crystal  case  method  remark  result
gaseous AlMe(SH)  name: methyl(sulfanyl)aluminium  r²SCAN-D4//ωB97X-D3(BJ)  not checked against measurements  ionisation energy (vertical) 7.60 eV; AIE 6.81 eV; electron affinity (vertical) 0.85 eV; adiabatic EA 1.23 eV; anion VDE 1.52 eV
gaseous Rh(iPr-amd)  name: (N,N'-diisopropylacetamidinato)rhodium  r²SCAN-D4//ωB97X-D3(BJ)  not checked against measurements; a ground state's spin is unsure  ionisation energy (vertical) 6.08 eV; AIE 5.85 eV; adiabatic EA 0.53 eV; anion VDE 0.73 eV
gaseous BMe(OH2)  name: aqua(methyl)boron  CCSD(T)//ωB97X-D3(BJ)  not checked against measurements  ionisation energy (vertical) 9.40 eV; AIE 6.59 eV
gaseous triazole  name: 1,2,4-triazole  ωB97M-V//ωB97X-D3(BJ)  -  ionisation energy (vertical) 10.29 eV; AIE 9.83 eV